Simulation summary

HSE06 predicts that hexagonal BaZrSe3 (P = 3 GPa) (remark: doubtful: the k-points may have missed a band edge, or a crossing of bands) has a calculated E_gap of 0.15 eV.
PBEsol gives ordered Sn0.5Si0.5O2 (P2, monoclinic) a calculated E_gap of 2.22 eV.